Computed values

HgZnSSe [P3m1, No. 156], +1.6% biaxial strain in the (0001) plane, other dimensions held by Stillinger-Weber (force field) -> wavenumber of the lowest-lying optical phonon at the Brillouin zone centre (negative if imaginary) 39.21 cm^-1